Calculations on W2MoGe6 (space group C222) with PW91 yield a formation enthalpy of 0.09 eV/atom.

With DFT (LDA), we obtain for InGaMgO4 (11-20) (space group R3m) (film 5.0 angstroms in thickness) an electron affinity χ of 4.39 eV.